Simulation summary

[DFT-PBEsol] Fe4Co8Si3Ge (Pm-3m, #221): ρ_calc = 8.184 g/cm^3, average distance from each atom to its closest neighbor = 2.398 Å, lattice parameter along the a axis = 5.570 Å, avg. distance from Si to its 8 NNs = 2.403 Å, avg. distance from Ge to its 8 NNs = 2.439 Å
[DFT-r2SCAN] SrBa3O3 (R3m, #160): ρ_calc = 4.270 g/cm^3, average distance from each atom to its closest neighbor = 2.486 Å, lattice parameter along the a axis = 8.413 Å, lattice parameter c = 10.42 Å, avg. distance from Ba to its 3 NNs = 2.565 Å, avg. distance from Sr to its 3 NNs = 2.438 Å
[EV93] L12 CrPt3 (Pm-3m), Ag substituting for Cr, 1 in 8: density of states N(E) averaged over approximately E_F ± 0.4 eV = 1.131 states/eV per atom, electron spin polarization in an energy window around E_F = 49.69 %, largest atomic spin magnetic moment = 2.867 Bohr magnetons
[DFT-HSE06] In2Sc3Y3N8 (P2/m, #10): calculated E_g = 1.85 eV
[DFT-HSE06] Al5NiRh6 (Cmmm, #65), Ge on the Al site (site 1 of 3), 1 in 15 (remark: doubtful: the run may have ended in a false, metastable or unconverged electronic or spin state): density of states N(E) averaged over approximately E_F ± 0.4 eV = 0.171 states/eV per atom, electron spin polarization in an energy window around E_F = -18.97 %, M_tot per cell = 3.97 Bohr magnetons, largest atomic spin magnetic moment = 1.430 Bohr magnetons
[HSEsol] Mg2SeS (Fmm2, #42): volume per atom = 30.2 Å³ per atom
[DFT-r2SCAN] CuSi2P3 (Cm, #8), Se on the P site (next to 2 Cu and 2 Si), 1 in 15: lattice parameter along the a axis = 6.441 Å, b = 11.05 Å, lattice parameter c = 3.713 Å, average distance from the dopant site to its 4 nearest neighbors = 2.398 Å, relative change in mean atomic volume = 0.834 %
[EV93] FeLa2LiO6 (R-3, #148), Pd on the Fe site, 1 in 4 (remark: not the ground state): M_tot per cell = 10 Bohr magnetons, largest atomic spin magnetic moment = 2.379 Bohr magnetons
[DFT-HSE06] InZnVF6 (P312), (11-20) surface, 10.7 Å film: electron affinity = 3.73 eV
[DFT-r2SCAN] chromium diarsenide (Pnn2, #34), neutral Cr on the As site, 36-atom cell: M_tot per cell = 1 Bohr magnetons, largest atomic spin magnetic moment = 2.906 Bohr magnetons
[DFT-r2SCAN] Ga2PtCa(001) slab (Cmcm, #63), 13.8 Å film: average distance from each atom to its closest neighbor = 2.626 Å, film thickness (nucleus to nucleus) = 13.08 Å, shortest nearest-neighbor distance = 2.515 Å
[PET-MAD-S 1.6 (machine-learned potential)] RuTa2(001) slab (I4/mmm, #139), 14.5 Å film: surface energy per unit area = 4.00 J/m²
[DFT-PBEsol] AuCuZn2 (Pmmn), (100) surface, 11.0 Å film: E_vac − E_F = 4.80 eV
[BEEF-vdW] Zn8Cu4Ag (C2/m, #12), Au on the Zn site (12-fold site), 1 in 16 (remark: doubtful: it includes the strain energy of another functional's geometry): substitution energy E_sub = -0.10 eV
[PET-MAD-S 1.6 (machine-learned potential)] Co5RuWNb (Pmm2, #25), neutral W on the Nb site, 32-atom cell, from the pure elements: ΔE_f = 0.55 eV
[HISS] NbVO4 (C2/m, #12): calculated E_g = 3.91 eV
[DFT-r2SCAN] Al4Ni2ScCa(010) slab (Amm2, #38), 10.0 Å film: surface energy per unit area = 1.62 J/m²
[AM05] lithium aluminum disulfide (I-42d, #122): effective mass of electrons = 0.43 m0
[r²SCAN+rVV10] Hf5S6Se2Te2 (Cm, #8): calculated maximum gap around the Fermi energy = 0.301 eV, calculated energy gap between occupied and unoccupied states = 0.301 eV
[DFT (LDA)] dizirconium silicide(100) slab (I4/mmm, #139), 7.7 Å film: E_vac − E_F = 3.78 eV
[SG4] Cu2V6Ti3Ta (R3m, #160) (remark: doubtful: it includes the strain energy of another functional's geometry): excess enthalpy over a mechanical mixture of R-3m Ti2V3Cu and R-3m Ta2V3Cu = 2.949 meV atom⁻¹
[PET-OMat-S (machine-learned potential)] Al4Zr2C5 (C2/m), Mo substituting for Zr, 1 in 6: substitution energy E_sub = 2.36 eV
[DFT-r2SCAN] GaPtV (Cmcm, #63), W on the vanadium site, 1 in 8: density of states N(E) averaged over approximately E_F ± 0.4 eV = 0.611 states/eV per atom, electron spin polarization in an energy window around E_F = 2.96 %, M_tot per cell = 0.788 Bohr magnetons, largest atomic spin magnetic moment = 2.171 Bohr magnetons
[SCAN+rVV10] Mn2MgF6 (R-3, #148) (remark: doubtful: it includes the strain energy of another functional's geometry): heat of formation = -3.11 eV atom⁻¹